Computed values

LDA predicts that an Al-on-Si substitution (Al_Si) (next to 2 Pd, 4 Pt and 2 Si) in Pt3PdGeSi3 (Pm, monoclinic) (dopant: Al, 16.7%) has a DOS within ~0.4 eV of EF of 0.253 states/eV per atom.
LAK gives AlPb3 (Pm-3m, cubic) (remark: doubtful) a DOS within ~0.4 eV of EF of 0.565 states/eV per atom.
PBEsol predicts that Cu (Fm-3m) has a DOS within ~0.4 eV of EF of 0.316 states/eV per atom, a Drude ħω_p (rms average over x, y and z) of 9.098 eV and a ρ0λ averaged over transport directions of 6.553 10⁻¹⁶ Ω m². In experiments on it, the plasma energy is 8.9 eV.
r²SCAN gives TiNb2Mo2N5 (P3m1, trigonal) a DOS within ~0.4 eV of EF of 0.359 states/eV per atom.
BLYP predicts that Sr-122 (I4/mmm, tetragonal) (remark: doubtful) has a DOS within ~0.4 eV of EF of 0.748 states/eV per atom.
LDA gives a Sn-on-Zr substitution (Sn_Zr) in zirconium trichloride (P63/mcm, hexagonal) (substituted fraction x = 1/6) (remark: doubtful: the average over energy may be far from the value at the Fermi level itself, and can even change the other way) a DOS within ~0.4 eV of EF of 0.118 states/eV per atom.
PBEsol gives Cd3Ag3In2 (Fmmm, orthorhombic) a DOS within ~0.4 eV of EF of 0.318 states/eV per atom and an E_mix (ref. Ag3In and Cd3In, both Pm-3m) of 12.37 meV atom⁻¹.
r²SCAN gives fcc nickel hydride a DOS within ~0.4 eV of EF of 0.507 states/eV per atom.
LDA predicts that TaIrO4 (Pmn21, orthorhombic) has a DOS within ~0.4 eV of EF of 0.337 states/eV per atom.
PBE predicts that a Nb-on-W substitution (Nb_W) in delta-tungsten mononitride (P-6m2, hexagonal) (substituted fraction x = 1/18) has a DOS within ~0.4 eV of EF of 0.520 states/eV per atom.
PBE predicts that a neutral vacant Sc site (Va_Sc) (11-fold site) in Sc2In (P63/mmc, hexagonal) (36-atom simulation cell) has a DOS within ~0.4 eV of EF of 1.102 states/eV per atom.
rVV10 predicts that a neutral Te-on-Ta antisite in TaWSe3Te (P3m1) (24-atom cell) (remark: doubtful) has a DOS within ~0.4 eV of EF of 0.283 states/eV per atom.